Simulation summary

crystal; symmetry; system; method; remark; hole mass (harmonic mean over directions) [m_e]
HfBi12O20; I23, No. 197; -; PBEsol; -; 0.881
Al2ZnSe4; R-3m, No. 166; -; r²SCAN+D3(BJ); -; 0.685
Cs2GeClBr5; I4mm, No. 107; -; PBEsol; doubtful; 1.109
ZnGa2S4; P-3m1; at 2 GPa; r²SCAN+D3(BJ); -; 0.558
TaLiO2; P6_3/mmc, No. 194; -; rMGGAC; -; 0.685
ordered Mg0.5Cd0.5S; P3m1, No. 156; +2% biaxial strain in the (10-10) plane; GLLB-SC; -; 0.659
Al2BaO4; P6_322, No. 182; -2.4% biaxial strain in the (0001) plane; mBJ; doubtful; 2.411
SnBa4H10; I4/m, No. 87; -; PBEsol; -; 0.518
AlLaP2O6; R-3m, No. 166; -; r2SCAN; doubtful; 1.998
LaH2Br; R-3m, No. 166; -; rev-vdW-DF2; -; 0.606
C6H10O6; C2; at 6 GPa; r²SCAN+D4; -; 1.881
Na2SiMoN4; I-4, No. 82; +3% biaxial strain in the (001) plane; HSE06; doubtful; 1.714